DFT results

When Mo₃KTe₉ (Cm) is calculated with r2SCAN+rVV10, from the Fermi surface, the average plasma frequency is 2.06 eV.
We ran r2SCAN+rVV10, from the Fermi surface on Ti7C3O5 (P3m1) and found that its average plasma frequency is 3.51 eV.
We ran r2SCAN, from the Fermi surface on Hf₂ScSb (I4̄) and found that its average plasma frequency is 1.68 eV.
When Th4Si3Te2 (R-3m) is calculated with r2SCAN, from the Fermi surface, the average plasma frequency is 3.25 eV.
We ran r2SCAN+rVV10, from the Fermi surface on Ti₂NCl₂ MXene and found that its average plasma frequency is 3.57 eV.
We ran r2SCAN, from the Fermi surface on HfLiSiAs (P4/nmm) and found that its average plasma frequency is 3.64 eV.
When NdPtAsO (P4/nmm) is calculated with r2SCAN+rVV10, from the Fermi surface, the average plasma frequency is 4.31 eV.
When Sr3Si3H2 (Cmcm) is calculated with PBEsol, from the Fermi surface, the average plasma frequency is 2.75 eV.
When CuHf2Te6 (Pm) is calculated with r2SCAN+rVV10, from the Fermi surface, the average plasma frequency is 3.88 eV.
When GaVRu₂ (Fm3̄m) is calculated with r2SCAN, from the Fermi surface, the average plasma frequency is 2.13 eV.
When Nb₂TaO₃ (P6̄2m) is calculated with r2SCAN, from the Fermi surface, the average plasma frequency is 5.09 eV.
We ran r2SCAN+rVV10, from the Fermi surface on Bi₂AuLa (P4/nmm) and found that its average plasma frequency is 4.35 eV.
We ran r2SCAN, from the Fermi surface on Mo₂Sc₂C₃ (C2/m) and found that its average plasma frequency is 3.39 eV.
When Be₂CuNi (Fm3̄m) is calculated with r2SCAN, from the Fermi surface, the average plasma frequency is 8.55 eV.
We ran r2SCAN, from the Fermi surface on RuFe₃N (Pm3̄m) and found that its average plasma frequency is 3.41 eV.
When awaruite (Ni₃Fe) is calculated with PBE, from the Fermi surface, the average plasma frequency is 5.96 eV.